DFT results

ITl (Fm-3m, #225) by PET-MAD-S 1.6 (machine-learned potential) => bulk modulus 15 GPa [measured: ITl (Cmcm): bulk modulus = 17.1 GPa]
S3SeTaW, 2D form, +2% in-plane uniaxial strain perpendicular to the shortest lattice vector by PBEsol => theoretical band gap 0.00 eV
Mg5O6Zn (P2/m, #10) by HSE06@PBE => theoretical band gap 5.59 eV
GeSi5 (Imm2, #44), 4 GPa by HSE06@PBE => theoretical smallest direct gap 1.583 eV